Simulation summary

formula	space group	case	theory	remark	result
Tl2HfCl4I2	C2/m, #12	-	PET-OMat-S (machine-learned potential)	-	B0 9 GPa
(001) In6GaSn2 surface	C2/m, #12	10.1 Å film	mBEEF	-	electronic density of states near the Fermi level (within about 0.2 eV) 0.371 states/eV per atom
Zr2Pt2AlBi	I-42d, #122	-	WC	-	calculated lowest direct band-gap energy E_dir 0.916 eV
1T-SiTe2	-	sodium at the silicon position, 1 in 9	PET-OMAD-S (machine-learned potential)	doubtful: it includes the strain energy of another functional's geometry	ΔE_sub 0.49 eV
(010) SrPtZn surface	Pnma, #62	6.7 Å film	r²SCAN+SOC	-	E_surf 0.93 J/m2
Sc2Se2Te	Cm, #8	-	r²SCAN0	-	calculated bandgap energy 1.90 eV
HfTaB4	P6/mmm, #191	neutral tantalum vacancy, 54-atom cell	DFT-HSE06	-	electronic density of states near the Fermi level (within about 0.4 eV) 0.152 states/eV per atom
Sc4Pt3Ga	R-3m	-	DFT-r2SCAN	-	a 4.662 Å; unit cell dimension c 22.96 Å; crystallographic density Dx 9.621 g cm⁻³; mean nearest-neighbour (NN) spacing 2.808 Å; shortest nearest-neighbor distance 2.776 Å
MgY2Pd3Al4	P-4m2, #115	neutral palladium vacancy (8-fold site), 40-atom cell	vdW-DF-cx	-	electronic density of states near the Fermi level (within about 0.4 eV) 0.587 states/eV per atom
Ag2Zn3Al2	C2/m, #12	neutral zinc vacancy (next to 4 Ag, 3 Al and 5 Zn), 28-atom cell, from the pure elements	SOGGA	doubtful: it includes the strain energy of another functional's geometry	energy of formation 0.69 eV
(010) Nb5V surface	C2/m, #12	20.4 Å film	HSE12s	doubtful: it includes the strain energy of another functional's geometry	E_surf 2.14 J/m2
CaVF5	C2/c	O substituting for F (site 3 of 3), 1 in 20	DFT-HSE06	-	a 9.018 Å; lattice parameter b 6.500 Å; unit cell dimension c 7.682 Å; mean dopant–nearest-neighbour distance 1.601 Å; relative change in volume per atom -0.553 %
Sr2TiRuO6	Fm-3m, #225	-	HSE03	-	magnetic moment per atom 0.20 μB per atom
In2Al3PAs4	R3m, #160	gallium at the indium position (site 2 of 2), 1 in 8	SevenNet-0 (machine-learned potential)	-	ΔE_sub -0.38 eV
(110) MgY2Sc surface	P4mm, #99	7.4 Å film	DFT-HSE06	-	calculated bandgap energy 0.00 eV
Y3Zn2Ga4	C2/m, #12	cadmium at the gallium position (next to 2 Ga and 1 Zn), 1 in 12	HSE12s	-	electronic density of states near the Fermi level (within about 0.4 eV) 0.413 states/eV per atom
CaZn2AlSi	-	(100) film, about 12 Å thick ({100} on the underlying tetragonal axes)	vdW-DF-cx	-	workfunction 3.65 eV
CdZn3Te4	R3m, #160	indium at the cadmium position, 1 in 4	DFT-r2SCAN	-	calculated widest band gap in the vicinity of the Fermi level 1.095 eV; calculated occupied-unoccupied gap 0.000 eV
(100) CaZn2GaSi surface	I-4m2, #119	8.0 Å film	HSEsol	-	calculated bandgap energy 0.00 eV
B20 PtAl	P213	Cr substituting for Al, 1 in 16	HSE12s	-	electronic density of states near the Fermi level (within about 0.4 eV) 0.222 states/eV per atom; near-EF spin polarization 14.86 %; net μ_spin per cell 3.075 μB; maximum atom-resolved spin moment 3.636 μB
Ni2CuIn2	P3m1	(11-20) surface, 6.3 Å film	DFT-r2SCAN	-	workfunction 4.54 eV
Zr2CoNi3Si4	P-4m2	neutral Ni-on-Co antisite, 40-atom cell, from the pure elements	DFT-r2SCAN	doubtful	energy of formation -0.17 eV
wurtzite-derived BeSiN2	-	selenium at the beryllium position, 12.5% Se	DFT-PBEsol	-	calculated widest band gap in the vicinity of the Fermi level 1.574 eV; calculated occupied-unoccupied gap 1.574 eV
Cd3SSeTe	P6_3mc, #186	-	DFT-r2SCAN	-	me* 0.11 m_0